Computed values

amorphous InGaZnO₄ quenched at 3 K/ps, O atom (bonded to 1 In and 2 Ga; 3.63 Å from the defect) at interstitial H (charge -1; as H on metal; nearest metals Ga at 1.6 Å, Zn at 2.0 Å, Ga at 2.7 Å, Ga at 2.8 Å and Zn at 3.0 Å) by r²SCAN (remark: such values missed their lab check; a learned potential made the glass; usually not the lowest form at this charge) -> ¹⁷O C_Q 5.15 MHz, quadrupolar asymmetry 0.83
amorphous indium gallium zinc oxide with an atomic ratio of In:Ga:Zn = 4:2:3, O atom (bonded to 1 In, 1 Ga and 2 Zn at 1.84 to 2.28 Å), non-defective cell, melt-quench realization 1 by r2SCAN with semicore states (remark: such values missed their lab check; a learned potential made the glass) -> ¹⁷O C_Q 4.21 MHz
amorphous indium gallium zinc oxide with an atomic ratio of In:Ga:Zn = 1:3:6, O atom (bonded to 1 In, 1 Ga and 1 Zn at 1.82 to 2.08 Å), non-defective cell, melt-quench realization 2 by r2SCAN with semicore states (remark: such values missed their lab check; a learned potential made the glass) -> ¹⁷O C_Q 5.27 MHz
amorphous indium gallium zinc oxide with an atomic ratio of In:Ga:Zn = 2:1:2, O atom (bonded to 3 In; 3.33 Å from the defect) at interstitial H (charge -1; as a hydroxyl; nearest metals Zn at 2.6 Å, In at 2.7 Å, In at 2.7 Å, Zn at 2.9 Å and In at 2.9 Å) by r²SCAN (remark: such values missed their lab check; a learned potential made the glass; it may ionize in a larger cell; metals trap two of the electrons, and in HSE06 such forms are almost never as stable as charge +1) -> ¹⁷O C_Q 3.60 MHz, quadrupolar asymmetry 0.85
amorphous In2O3, O atom (bonded to 3 In at 2.14 to 2.15 Å), defect-free, quenched sample 1 by r2SCAN with semicore states (remark: such values missed their lab check; a learned potential made the glass) -> ¹⁷O C_Q 3.82 MHz
amorphous indium gallium zinc oxide with an atomic ratio of In:Ga:Zn = 2:1:1, O atom (bonded to 2 In and 1 Zn; 3.85 Å from the defect) at an O vacancy holding two H (charge +2; as one H on metal and a hydroxyl; the missing O was bonded to 2 In and 2 Zn; nearest metals Zn at 1.9 Å, In at 2.2 Å, In at 2.2 Å, Zn at 2.6 Å and Zn at 3.5 Å) by r²SCAN (remark: such values missed their lab check; a learned potential made the glass) -> ¹⁷O C_Q 5.81 MHz, quadrupolar asymmetry 0.61
amorphous indium gallium zinc oxide with an atomic ratio of In:Ga:Zn = 10:1:1, O atom (bonded to 4 In; 3.52 Å from the defect) at an O vacancy (charge 0; the missing O was bonded to 4 In; nearest metals In at 1.9 Å, In at 2.1 Å, In at 2.3 Å, In at 2.3 Å and In at 3.4 Å) by HSE06 on r2SCAN geometries (remark: such values missed their lab check; a learned potential made the glass; the sign means little, as η is near 1) -> ¹⁷O C_Q -1.86 MHz
amorphous InGaO_x (In/Ga = 1/1), O atom (bonded to 1 In and 2 Ga at 1.88 to 2.27 Å), non-defective cell, melt-quench realization 3 by r2SCAN with semicore states (remark: such values missed their lab check; a learned potential made the glass) -> ¹⁷O C_Q 4.77 MHz
amorphous indium gallium zinc oxide with an atomic ratio of In:Ga:Zn = 3:1:2, O atom (bonded to 2 In and 2 Zn; 3.65 Å from the defect) at an O vacancy (charge +2; the missing O was bonded to 3 In and 1 Ga; nearest metals Ga at 2.2 Å, In at 2.3 Å, In at 2.4 Å, In at 2.5 Å and Zn at 3.2 Å) by LAK on r2SCAN geometries (remark: such values missed their lab check; a learned potential made the glass) -> ¹⁷O C_Q 2.38 MHz
amorphous indium gallium zinc oxide with an atomic ratio of In:Ga:Zn = 5:1:3, O atom (bonded to 2 In and 1 Ga; 2.90 Å from the defect) at an O vacancy holding one H (charge +1; as H on metal; the missing O was bonded to 3 In and 1 Zn; nearest metals In at 1.9 Å, In at 2.5 Å, In at 2.5 Å, Zn at 2.6 Å and In at 3.3 Å) by LAK on r2SCAN geometries (remark: such values missed their lab check; a learned potential made the glass; includes a lasting rearrangement of the glass) -> ¹⁷O C_Q 4.20 MHz
amorphous indium gallium zinc oxide with an atomic ratio of In:Ga:Zn = 1:1:4, O atom (bonded to 4 Zn; 3.21 Å from the defect) at an O vacancy holding two H (charge 0; as two H on metals; the missing O was bonded to 1 Ga and 2 Zn; nearest metals Zn at 1.8 Å, Zn at 1.9 Å, Ga at 2.4 Å, Zn at 3.3 Å and Ga at 3.3 Å) by LAK on r2SCAN geometries (remark: such values missed their lab check; a learned potential made the glass) -> ¹⁷O C_Q 3.61 MHz
amorphous indium gallium zinc oxide with an atomic ratio of In:Ga:Zn = 1:1:2, O atom (neighbours Ga at 1.85 Å (which has 4 O), Zn at 1.96 Å (4 O), Zn at 2.06 Å (4 O), In at 2.27 Å (6 O); 2.86 Å from the defect) at an O vacancy (charge +2; the missing O was bonded to 1 In, 1 Ga and 2 Zn; nearest metals Zn at 2.4 Å, In at 2.4 Å, Zn at 2.6 Å, Ga at 2.8 Å and Ga at 3.6 Å) by HSE06 on r2SCAN geometries (remark: such values missed their lab check; a learned potential made the glass; includes a lasting rearrangement of the glass) -> ¹⁷O C_Q -2.31 MHz, quadrupolar asymmetry 0.67
amorphous In-Ga-Zn oxide (In:Ga:Zn = 5:1:6), O atom (bonded to 2 In and 1 Zn; 3.36 Å from the defect) at interstitial H (charge -1; as a hydroxyl; nearest metals Zn at 2.3 Å, Zn at 2.4 Å, Zn at 2.8 Å, Zn at 2.8 Å and In at 2.8 Å) by LAK on r2SCAN geometries (remark: such values missed their lab check; a learned potential made the glass; it may ionize in a larger cell; metals trap two of the electrons, and in HSE06 such forms are almost never as stable as charge +1; includes a lasting rearrangement of the glass) -> ¹⁷O C_Q -4.91 MHz
amorphous In-Ga-Zn oxide (In:Ga:Zn = 4:1:1), O atom (bonded to 2 In, 1 Ga and 1 Zn at 2.00 to 2.30 Å), defect-free, quenched sample 3 by LAK on r2SCAN geometries (remark: such values missed their lab check; a learned potential made the glass) -> ¹⁷O C_Q 1.56 MHz
amorphous indium gallium zinc oxide with an atomic ratio of In:Ga:Zn = 3:1:1, O atom (bonded to 4 In; 2.53 Å from the defect) at an O vacancy holding one H (charge -1; as H on metal; the missing O was bonded to 2 In and 1 Zn; nearest metals Ga at 1.1 Å, Zn at 1.8 Å, Zn at 2.0 Å, In at 3.3 Å and Zn at 3.4 Å) by r²SCAN (remark: such values missed their lab check; a learned potential made the glass; it may ionize in a larger cell; metals trap two of the electrons, and in HSE06 such forms are almost never as stable as charge +1) -> ¹⁷O C_Q 1.98 MHz, quadrupolar asymmetry 0.54
amorphous GaZnO_x (Ga/Zn = 5/1), O atom (bonded to 2 Ga and 1 Zn; 3.19 Å from the defect) at interstitial H (charge -1; as a hydroxyl; nearest metals Ga at 2.3 Å, Zn at 2.4 Å, Ga at 2.5 Å, Ga at 2.6 Å and Ga at 2.7 Å) by r²SCAN (remark: such values missed their lab check; a learned potential made the glass; metals trap two of the electrons, and in HSE06 such forms are almost never as stable as charge +1; includes a lasting rearrangement of the glass) -> ¹⁷O C_Q 4.35 MHz, quadrupolar asymmetry 0.50